Simulation summary

With r2SCAN, we obtain for zinc-blende aluminum nitride a bulk modulus of 213 GPa. Measurements on AlN (P63mc) find a bulk modulus of 201 GPa (ceramic, hot pressed, 1% porosity). With PBEsol, we obtain for Sc2AlN3 [I4/mmm] a bulk modulus of 217 GPa. Calculations on NiPt₂Co [R3̄m, no. 166] with PET-OMat-S (machine-learned potential) yield a bulk modulus of 203 GPa. With PET-OMat-S (machine-learned potential), we obtain for Hf₃CN [R3̄, no. 148] a bulk modulus of 193 GPa. With MACE-MPA-0 (machine-learned potential), we obtain for TaV₄C₅ [I4/mmm, no. 139] a bulk modulus of 323 GPa. With PET-OMAD-S+D3(BJ) (machine-learned potential), we obtain for ZrSi₇C₈ [Pm, no. 6] a bulk modulus of 203 GPa. Calculations on V₄CN₃ [Pmmm, no. 47] with GFN1-xTB (tight binding) yield a bulk modulus of 180 GPa. With EAM (force field), we obtain for CoPtAl [F-43m] a bulk modulus of 167 GPa. With MACE-MPA-0 (machine-learned potential), we obtain for TiW₂ZrSi₄ [Pm, no. 6] (remark: doubtful: it relaxed to a cell whose proportions differ from the given one's by over 8%) a bulk modulus of 161 GPa. With PET-OMAD-S+D3(BJ) (machine-learned potential), we obtain for Sn₃GeO₈ [R3̄, no. 148] a bulk modulus of 220 GPa. Calculations on AlGaNa₂O₄ [Pc, no. 7] with SevenNet-0 (machine-learned potential) yield a bulk modulus of 75 GPa. With MACE-MPA-0 (machine-learned potential), we obtain for CuCo₂Ta [P3m1, no. 156] a bulk modulus of 142 GPa. With MACE-MPA-0 (machine-learned potential), we obtain for NiCo₂PtSi₈ [C2/m, no. 12] a bulk modulus of 164 GPa. Calculations on Ru8GeSi7 [R3] with SevenNet-l3i5 (machine-learned potential) yield a bulk modulus of 126 GPa. With PET-MAD-S 1.6 (machine-learned potential), we obtain for RbBr₂F [P4/mmm, no. 123] a bulk modulus of 21 GPa. With PET-OMat-S (machine-learned potential), we obtain for MgFe2B2 [I4/mmm] (remark: not the ground state) a bulk modulus of 182 GPa.